Computed values

Calculations on K2Li2GeO4 (space group P-1) with DFT (r2SCAN) yield a density of states effective mass for electrons of 0.48 mₑ, an electron effective density of states (Nc) at room temperature of 8.3e+18 cm^-3, an energy offset of the second conduction band from the first of 1.93 eV, a mh of 6.0 mₑ, a density-of-states mass md* for holes of 9.8 mₑ and a valence-band effective DOS at room temperature of 7.7e+20 cm^-3.
With DFT (r2SCAN), we obtain for rhombohedral CuNbO3 (copper niobium oxide) (space group R-3c) a density of states effective mass for electrons of 1.9 mₑ, an electron effective density of states (Nc) at room temperature of 6.4e+19 cm^-3, an energy offset of the second conduction band from the first of 0.88 eV, a mh of 3.3 mₑ, a density-of-states mass md* for holes of 11 mₑ and a valence-band effective DOS at room temperature of 9.3e+20 cm^-3.